{"formula": "hexagonal ZnBaOTe", "sg": "P6_3mc, hexagonal", "xc": "hybrid DFT (HSE06)", "calculated least direct gap [eV]": 2.93, "density [g/cm³]": 5.52}
{"formula": "YO(OH)", "sg": "P21/m", "xc": "DFT-PBE", "calculated least direct gap [eV]": 4.22}